{"compound": "rhombohedral AlGeP", "space_group": "No. 160", "method": "DFT (r2SCAN)", "average volume per atom [Å³ per atom]": 21}
{"compound": "rhombohedral Cu₄Ni₂Sn₃Sb₃", "space_group": "No. 155", "system": "+2% biaxial strain parallel to (112̄0)", "method": "HISS", "DOS near EF (about ±0.4 eV) [states/eV per atom]": 0.313, "mean in-plane stress σ∥ (positive = tensile) [GPa]": 2.135}
{"compound": "cubic Fr₂MnCl₆", "space_group": "No. 225", "method": "DFT (r2SCAN)", "formation energy per atom [eV per atom]": -1.8}
{"compound": "tetragonal Au₂AgIn₂Sn", "space_group": "No. 115", "method": "DFT (PBEsol)", "average volume per atom [Å³ per atom]": 23}
{"compound": "HfZrTi2Ge2Si6", "space_group": "C2", "method": "DFT (r2SCAN)", "average volume per atom [Å³ per atom]": 16}
{"compound": "Ti3Cr2", "space_group": "R-3m", "method": "hybrid DFT (HSE06)", "DOS near EF (about ±0.2 eV) [states/eV per atom]": 0.414, "Hill-averaged shear modulus GH [GPa]": 81.00, "E_VRH [GPa]": 209.6, "elastic stiffness constant C11 [GPa]": 285.0, "elastic stiffness constant C12 [GPa]": 136.5, "elastic stiffness constant C13 [GPa]": 88.14}
{"compound": "trigonal In₆PN₄Sb", "space_group": "No. 156", "method": "DFT (r2SCAN)", "average volume per atom [Å³ per atom]": 20}
{"compound": "rhombohedral InGa₆P₇", "space_group": "No. 160", "system": "under an applied pressure of 2 GPa", "method": "hybrid DFT (HSE06)", "computed minimum direct energy gap [eV]": 2.073}
{"compound": "cubic TaAlRu₄", "space_group": "No. 216", "method": "mBEEF", "DOS near EF (about ±0.2 eV) [states/eV per atom]": 1.030}
{"compound": "rhombohedral CaNiLiGa", "space_group": "No. 160", "method": "M11-L", "DOS near EF (about ±0.2 eV) [states/eV per atom]": 0.657}
{"compound": "orthorhombic Cu₂ZnTiS₂Se₂", "space_group": "No. 42", "method": "DFT (r2SCAN)", "formation energy per atom [eV per atom]": -0.8}
{"compound": "orthorhombic MgHgZnTe₃", "space_group": "No. 44", "method": "DFT (r2SCAN)", "average volume per atom [Å³ per atom]": 33}
{"compound": "tetragonal V₂In", "space_group": "No. 139", "system": "ε_[001] = +1.5%, uniaxial", "method": "DFT (r2SCAN)", "lattice constant a [angstrom]": 3.172, "unit cell dimension c [angstrom]": 9.534, "crystallographic density Dx [g/cm³]": 7.502, "average nearest-neighbor distance [angstrom]": 2.627, "min. In–1NN distance [angstrom]": 2.904, "distance from In to its farthest first-shell neighbor [angstrom]": 3.172}
{"compound": "rhombohedral CsCu₂BiCl₆", "space_group": "No. 148", "system": "under an applied pressure of 1 GPa", "method": "DFT (r2SCAN)", "lattice constant a [angstrom]": 6.796, "unit cell dimension c [angstrom]": 23.67, "crystallographic density Dx [g/cm³]": 3.587, "average nearest-neighbor distance [angstrom]": 2.376, "min. Cu–1NN distance [angstrom]": 2.209, "distance from Cu to its farthest first-shell neighbor [angstrom]": 2.209}
{"compound": "monoclinic Be₂Si₂BiSb₃", "space_group": "No. 5", "method": "DFT (PBEsol)", "average volume per atom [Å³ per atom]": 25}
{"compound": "tetragonal VSiW", "space_group": "No. 107", "method": "DFT (r2SCAN)", "remark": "doubtful: differences from other cells or methods may come from unequal k-meshes, smearings or other settings", "lowest ω_opt(Γ) (< 0 if imaginary) [1/cm]": 169.6}